An O atom (bonded to 3 In and 1 Zn; 3.09 Å from the defect) at an O vacancy holding two H (charge 0; as two H on metals; the missing O was bonded to 3 In and 1 Zn; nearest metals In at 2.0 Å, In at 2.5 Å, Zn at 2.5 Å, In at 2.7 Å and In at 2.8 Å) in amorphous indium gallium zinc oxide with an atomic ratio of In:Ga:Zn = 5:1:3 was studied in LAK on r²SCAN geometries (remark: such values missed their lab check; a learned potential made the glass; includes a lasting rearrangement of the glass), where its C_Q(¹⁷O) equals 0.98 MHz. A step running parallel to [011] on Al-terminated (100) terraces of AlRu (Pm-3m, #221) (for the Al atom having 10 neighbors in a 3.09 Å radius, one-layer steps separated by 6.3 Å terraces on vicinal (3 -1 1), unreconstructed and stoichiometric, minimum-energy edge termination in PBEsol with chemical potentials halfway between their limits, edge atom with fewest neighbors is Al with 6) was studied in GGA-PBEsol, where its displacement u⊥ from the bulk lattice site (normal to the vicinal plane, positive outwards) equals 0.00 Å and its mean signed deviation of bond lengths from their bulk values equals -0.2 %. Within B3LYP-D4/C-PCM with no outer waters, [Pd(C3H4N2)(H2O)3]2+ in water (square planar, singlet, ligand bound by 1 ring N, protonated at ring N; ligand, in any protonation state: imidazole) is found to have a r(Pd–N_ring) of 1.974 Å, a shortest Pd–Ow bond distance of 2.051 Å and a Pd–H2O bond length (max) of 2.083 Å. the gas-phase reaction MoCp(allyl)(CO)2 + H2 → MoCpH(CO)2 + propene was studied in transition-state theory on ωB97M(2)//PBE0-D3(BJ) (remark: not checked against measurements; oxidative addition wasn't searched), where its log10(k_obs/s⁻¹) under pseudo-first-order conditions, 100 Pa co-reactant, 200 °C equals -20.3, its log10(k_obs/s⁻¹) under pseudo-first-order conditions, 100 Pa co-reactant, 300 °C equals -16.0 and its log10(k_obs/s⁻¹) under pseudo-first-order conditions, 100 Pa co-reactant, 400 °C equals -13.0. Within HSE06, Al on Y's site in cubic Y2O3 (Ia-3) (in its lowest form at each charge) (remark: the supercell may bias an open shell's anisotropy; not checked against measurements) is found to have a lowest eigenvalue of the elastic dipole tensor in charge state +1, with the Fermi level at the VBM (positive for lattice expansion) of -12.4 eV, an elastic dipole tensor, middle principal component, q = +1, EF at VBM, positive if the defect expands the lattice of -11.1 eV and a P1 in the +1 charge state for EF = Ev (elastic dipole principal values ordered P1 ≥ P2 ≥ P3, positive for dilatation of the crystal) of -8.0 eV. Within GGA-PBEsol, w-Ga0.75Sc0.25N:Lu with Lu at 16.7% of cation sites (fully relaxed, single Ga28Sc12Lu8N48 SQS) (remark: not checked against measurements) is found to have a static dielectric constant perpendicular to c at fixed strain of 11.45 and a static dielectric constant along c at fixed strain of 15.40. an extra copper atom in amorphous SiOₓ where x = 1.5 (for q = 0, averaged over cells with only the lowest-energy site of each counted) was studied in r²SCAN (remark: this method missed its lab check; the glass is a bond-switching model), where its shortest interatomic distance from Cu equals 2.10 Å. Within HSE06, Ge on Hf's site in HfSiO4 (I41/amd) (remark: the carriers may be the host's own; a charge may not be stable; the host's gap may be too narrow) is found to have a charge-state transition level (2+/0) referenced to the VBM of 0.65 eV and a charge-state transition level (2+/0) under the CBM of 6.57 eV.